Compound & Space group & System & Theory & Remark & Net moment [μB per atom] \\
\hline
EuHg & R-3m & - & mBEEF & - & 3.91 \\
V$_3$Ca$_2$O$_8$ & C2/m & -1.5% biaxial strain in the (001) plane & DFT-LDA & - & 0.23 \\
Ni$_3$CoGe$_2$ & P3m1 & on the lattice of PtNi3Ge2 & r2SCAN meta-GGA & - & 0.24 \\
Fe$_2$ReSi$_3$ & Cmmm & - & PBEsol+SOC & - & 0.55 \\
FeScC$_2$ & Amm2 & - & DFT (PBEsol) & doubtful & 0.23 \\
ZnNi$_2$Co & P4/mmm & - & MS-B86bl & doubtful: it relaxed to a cell whose proportions differ from the given one's by over 8% & 0.70 \\
MnLa$_2$CdO$_6$ & R-3 & - & DD-RSH-CAM & - & 0.30 \\
AlVO$_3$ & P6$_3$/mmc & spins up-up-down-down & r2SCAN meta-GGA & - & 0.00 \\
Pd$_7$Co & Fm-3m & - & HSE06 hybrid DFT & doubtful & 0.61 \\
Fe7GaAl4 & P-3m1 & - & HSE06 hybrid DFT & - & 1.54 \\
Co3Ni3GeSi5 & Pmm2 & -1.5% biaxial strain in the (001) plane & DFT (PBEsol) & - & 0.10 \\
NiPtCo$_6$ & C2/m & +1.2% uniaxial strain along [100] & r2SCAN meta-GGA & - & 1.54 \\
PdCo$_3$Mn & Imm2 & -1.2% biaxial strain in the (010) plane & HSE06 hybrid DFT & - & 1.98 \\
FeCu4S5 & I-4 & - & DFT (PBEsol) & - & 0.19 \\
NpLi$_3$O$_4$ & Fmmm & - & N12 & - & 0.25 \\
Bi$_2$Cu$_3$Co$_3$ & Amm2 & - & DFT (PBEsol) & - & 0.53 \\